Simulation summary

Q: What does hybrid DFT (HSE06) give for Ba5SrZn6Ga2 (P1) (far pair)?
A: The density of states within about 0.4 eV of the Fermi level is 0.688 states/eV per atom.

Q: What does hybrid DFT (HSE06) give for a neutral Mg_Zn center in MgCdZn₂O₄ (I4̄2m) (32 atoms/cell)?
A: The calculated widest gap near the Fermi level is 2.593 eV and the calculated gap between filled and empty levels is 2.593 eV.